First-principles data

HSE06 on r²SCAN geometries gives an H atom (of a hydroxyl; nearest O at 0.990 and 1.70 Å; its O has In at 2.08 Å (which has 5 O), In at 2.24 Å (6 O)) at interstitial H (charge -1; as a hydroxyl; nearest metals In at 2.6 Å, In at 2.6 Å, In at 3.0 Å, In at 3.0 Å and Ga at 3.2 Å) in In-Ga-O in the amorphous phase (In:Ga at. ratio 3:1) (remark: such values missed their lab check, which had only other elements; a learned potential made the glass; it may ionize in a larger cell; metals trap two of the electrons, and in HSE06 such forms are almost never as stable as charge +1; includes a lasting rearrangement of the glass) a quadrupole coupling C_Q of ²H of 0.217 MHz and a field-gradient asymmetry η of 0.13.

HSE06 on r²SCAN geometries gives an H atom (neighbours Ga at 1.60 Å (which has 3 O), Zn at 2.24 Å (4 O); nearest O at 2.53 and 2.54 Å) at an O vacancy with one H 2.0 Å away (charge -1; as H on metal; the missing O was bonded to 3 In and 1 Ga; the metals nearest to the vacant site are Ga at 1.8 Å, In at 1.8 Å, In at 2.2 Å, In at 2.4 Å and Ga at 3.8 Å) in a-InGaZnO (In:Ga:Zn = 3:2:1) (remark: such values missed their lab check, which had only other elements; a learned potential made the glass; it may ionize in a larger cell; metals trap two of the electrons, and in HSE06 such forms are almost never as stable as charge +1) a quadrupole coupling C_Q of ²H of 0.070 MHz and a field-gradient asymmetry η of 0.10.

LAK on r²SCAN geometries gives an H atom (neighbours In at 1.81 Å (which has 4 O), In at 2.04 Å (5 O); nearest O at 2.36 and 2.86 Å; H at 2.17 Å) at an O vacancy holding two H (charge 0; as two H on metals; the missing O was bonded to 2 In and 2 Ga; nearest metals In at 1.9 Å, Ga at 2.1 Å, In at 2.1 Å, Ga at 2.9 Å and Ga at 3.4 Å) in In-Ga-O in the amorphous phase (In:Ga at. ratio 2:1) (remark: such values missed their lab check, which had only other elements; a learned potential made the glass; includes a lasting rearrangement of the glass) a quadrupole coupling C_Q of ²H of 0.065 MHz and a field-gradient asymmetry η of 0.12.

r2SCAN gives an H atom (of a hydroxyl; nearest O at 0.979 and 1.91 Å; its O has Zn at 1.95 Å (which has 4 O), Zn at 1.95 Å (4 O), In at 2.64 Å (4 O)) at interstitial H (charge -1; as a hydroxyl; nearest metals Zn at 2.3 Å, Zn at 2.4 Å, Ga at 2.6 Å, Zn at 2.8 Å and Ga at 3.1 Å) in a-InGaZnO (In:Ga:Zn = 1:2:1) (remark: such values missed their lab check, which had only other elements; a learned potential made the glass; metals trap two of the electrons, and in HSE06 such forms are almost never as stable as charge +1) a quadrupole coupling C_Q of ²H of 0.251 MHz and a field-gradient asymmetry η of 0.10.

HSE06 on r²SCAN geometries predicts that an H atom (neighbours Ga at 1.66 Å (which has 4 O), Ga at 1.76 Å (4 O); nearest O at 2.27 and 2.28 Å) at interstitial H (charge -1; as H on metal; nearest metals Ga at 1.7 Å, Ga at 1.8 Å, Ga at 2.6 Å, Zn at 2.7 Å and In at 3.1 Å) in a-InGaZnO (In:Ga:Zn = 1:4:1) (remark: such values missed their lab check, which had only other elements; a learned potential made the glass; usually not the lowest form at this charge) has a quadrupole coupling C_Q of ²H of 0.097 MHz and a field-gradient asymmetry η of 0.07.

r2SCAN gives an H atom (neighbours In at 1.71 Å (which has 3 O); nearest O at 2.35 and 2.47 Å) at an O vacancy holding one H (charge -1; as H on metal; the missing O was bonded to 3 In and 1 Ga; nearest metals Ga at 1.6 Å, In at 1.8 Å, In at 2.3 Å, In at 2.7 Å and In at 3.4 Å) in amorphous In-Ga-Zn oxide (In:Ga:Zn = 3:1:1) (remark: such values missed their lab check, which had only other elements; a learned potential made the glass; metals trap two of the electrons, and in HSE06 such forms are almost never as stable as charge +1) a quadrupole coupling C_Q of ²H of 0.068 MHz and a field-gradient asymmetry η of 0.09.

r2SCAN gives an H atom (of a hydroxyl; nearest O at 0.990 and 1.66 Å; its O has Ga at 1.98 Å (which has 5 O), In at 2.03 Å (4 O)) at interstitial H (charge +1; as a hydroxyl; nearest metals In at 2.4 Å, Ga at 2.4 Å, Ga at 2.5 Å, In at 2.6 Å and In at 3.8 Å) in In-Ga-O in the amorphous phase (In:Ga at. ratio 1:1) (remark: such values missed their lab check, which had only other elements; a learned potential made the glass) a quadrupole coupling C_Q of ²H of 0.210 MHz and a field-gradient asymmetry η of 0.08.

r2SCAN predicts that an H atom (of a hydroxyl; nearest O at 0.996 and 1.63 Å; its O has Ga at 1.87 Å (which has 4 O), In at 2.17 Å (5 O)) at an O vacancy holding two H (charge +2; as one H on metal and a hydroxyl; the missing O was bonded to 1 Ga and 3 Zn; nearest metals Zn at 1.9 Å, Zn at 2.0 Å, Zn at 2.3 Å, Ga at 3.1 Å and Zn at 3.4 Å) in amorphous In-Ga-Zn oxide (In:Ga:Zn = 2:1:3) (remark: such values missed their lab check, which had only other elements; a learned potential made the glass) has a quadrupole coupling C_Q of ²H of 0.200 MHz and a field-gradient asymmetry η of 0.08.